DFT results

compound; theory; density of states within about 0.2 eV of the Fermi level [states/eV per atom]; mean Fermi velocity [10⁵ m/s]; spin polarisation near the Fermi level [%]; shear modulus (Hill average) [GPa]; Young's modulus (Hill average) [GPa]; elastic constant C11 [GPa]; measured
α-Fe; DFT-LDA; 1.044; 4.201; 29.99; 118.7; 308.0; 362.5; shear modulus = 81.6 GPa (bcc), Young's modulus = 210 GPa (welded), C11 = 237 GPa (α, single crystal)